At the r2SCAN level, LaAl3 in Pmmn shows a density of states within about 0.2 eV of the Fermi level of 0.325 states/eV per atom.

According to SevenNet-0 (machine-learned potential), trigonal RbLiPdF6 in P312 has a shear modulus (Hill average) of 10.78 GPa, a Young's modulus (Hill average) of 28.30 GPa, an elastic constant C11 of 42.43 GPa, an elastic constant C12 of 21.93 GPa, an elastic constant C13 of 15.42 GPa and an elastic constant C33 of 37.71 GPa.